DFT results

Task: estimate the r²SCAN+D3(BJ)+SOC result for RbCsIn2Se4 (P-6m2).
Answer: ΔE_f -1.05 eV/atom

Task: estimate the HSE06 hybrid DFT result for TaPd2P2 (P-3m1, trigonal).
Answer: electronic density of states near the Fermi level (within about 0.2 eV) 0.319 states/eV per atom, modulus of rigidity (Hill average) 49.74 GPa, Young's modulus E in the Hill approximation 136.6 GPa, stiffness matrix element C11 253.5 GPa, stiffness matrix element C12 132.8 GPa and stiffness matrix element C13 155.9 GPa

Q: What does DFT-LDA give for Pt8AgAu (P2/m, monoclinic)?
A: The electronic density of states near the Fermi level (within about 0.2 eV) is 1.421 states/eV per atom.

Task: estimate the optB88-vdW result for SiSbSe3 (R-3, rhombohedral).
Answer: directionally averaged hole effective mass (harmonic mean) 0.244 m₀